First-principles data

Task: estimate the r2SCAN meta-GGA result for a Zn atom (bonded to 4 O; 2.47 Å from the defect) at an O vacancy holding two H (charge +2; as one H on metal and a hydroxyl; the missing O was bonded to 2 In and 1 Ga; nearest metals Ga at 1.7 Å, In at 2.0 Å, In at 2.3 Å, In at 3.6 Å and Zn at 4.6 Å) in low-density a-InGaZnO$_{4}$ (ρ = 4.75 g/cm³) (remark: such values missed their lab check; a learned potential made the glass).
Answer: quadrupole coupling C_Q of ⁶⁷Zn 29.2 MHz and field-gradient asymmetry η 0.24